* gaseous CH2CCHNH2, 10 Pa in 100 Pa of N2: unimolecular rate theory on CCSD(T)//PBE0-D3(BJ) (remark: the same calculation in ωB97M-V missed its lab check on main-group rates; faster routes may be missing) log10 of an upper bound on the total one-step unimolecular decomposition rate in s⁻¹ at 100 °C -26.3, log10 of an upper bound on the total one-step unimolecular decomposition rate in s⁻¹ at 200 °C -16.9, log10 of an upper bound on the total one-step unimolecular decomposition rate in s⁻¹ at 300 °C -11.0, log10 of an upper bound on the total one-step unimolecular decomposition rate in s⁻¹ at 400 °C -6.9, minimum possible temperature for the overall single-step unimolecular decomposition rate to reach 0.01 s⁻¹ 595 °C